Calculated properties

crystal, symmetry, functional, result
Ti₄ZnGa₅, #83, DFT-r2SCAN, elastic stiffness C16 -0.5 GPa
SrPtCuAl₅, #44, DFT-r2SCAN, reflection dip wavelength λ_dip 720 nm; reflectivity at the dip wavelength 53 %